MoW2 (#63)
functional: r2SCAN+rVV10
density of states within about 0.2 eV of the Fermi level: 0.442 states/eV per atom

TiCsTe2 (#15), (001)-oriented surface, 5.9 Å slab
functional: r2SCAN+D3(BJ)
net moment: 0.25 μB/atom

Li10Ga2SeS7 (Pm), far pair
functional: OFR2
remark: doubtful: it includes the strain energy of another functional's geometry
interaction energy of the pair (negative for attraction): -0.009 eV

NaAlPO4F (C2/c), Si substituting for P, 1 in 4
functional: LDA
remark: doubtful: it includes the strain energy of another functional's geometry
substitution energy: 1.29 eV

Ba2LaRuO6 (R-3), N substituting for O, 1 in 18
functional: PBEsol
remark: not the ground state
net spin moment of the cell: 6 μB
largest spin moment on one atom: 1.632 μB

Hf5ZrC4N2 (P3m1), Cl substituting for C (site 1 of 4), 1 in 16
functional: vdW-DF2
density of states within about 0.4 eV of the Fermi level: 0.201 states/eV per atom

InAu3Pd2 (#70)
functional: r2SCAN
energy of formation: -0.28 eV/atom

Zn4CdS4Se (#119)
functional: MS-B86bl
remark: doubtful: it includes the strain energy of another functional's geometry
energy of formation: -0.66 eV/atom

ordered Mg1.5Zn0.5Au (#123)
functional: HSE06
density of states within about 0.2 eV of the Fermi level: 0.283 states/eV per atom

chalcopyrite magnesium silicon arsenide, Fe_Si center, sublattice concentration 1/8
functional: r2SCAN+SOC
net spin moment of the cell: 4.004 μB
largest spin moment on one atom: 3.331 μB
largest orbital moment on one atom, in size: 0.061 μB

Ca2Bi3 (C2/m)
functional: PET-OMat-S (machine-learned potential)
energy of formation: -0.60 eV/atom

KHSe3 (#2), (100)-oriented surface, 12.6 Å slab
functional: LDA
remark: doubtful: it includes the strain energy of another functional's geometry
surface energy: 0.26 J/m2

MoSnSe4, Te_Se center (next to 2 Mo and 1 Sn) in a sheet, sublattice concentration 1/24
functional: r2SCAN
substitution energy: 0.45 eV

NbNi2Al5 (I4/mmm), (100) surface, 7.9 Å film
functional: r2SCAN
surface energy: 1.86 J/m2

MgZrRuRh (F-43m)
functional: PBEsol
bulk modulus: 166 GPa

K2Pd3Te4 (Fmmm), (001) surface, 13.5 Å film
functional: revTPSS
remark: doubtful: it includes the strain energy of another functional's geometry
surface energy: 0.06 J/m2